First-principles data

carborundum (F-43m), B substituting for Si at the Si core of a 30° Shockley partial, Burgers vector 1/6⟨112⟩, line along ⟨110⟩, glide plane (111), core structure: glide set, with its core atoms paired along the line, one defect per 12.3 Å of line / HSE06 on r2SCAN geometries (remark: the same calculation in r2SCAN missed its lab check in Si) / Eb to the dislocation (Eb > 0 attractive), EF − E_VBM = 0.77 eV: 2.97 eV / Eb to the dislocation (Eb > 0 attractive), EF − E_VBM = 2.23 eV: 0.74 eV
elemental silicon (Fd-3m), Se substituting for Si at the interstitial-type Frank partial, Burgers vector 1/3⟨111⟩, line along ⟨110⟩, fault plane (111), core structure: 5/7 ring, with every atom fourfold, one defect per 15.4 Å of line / HSE06 on r2SCAN geometries (remark: the same calculation in r2SCAN missed its lab check) / Eb to the dislocation (Eb > 0 attractive), EF − E_VBM = 0.19 eV: 0.75 eV / Eb to the dislocation (Eb > 0 attractive), EF − E_VBM = 0.8 eV: 1.58 eV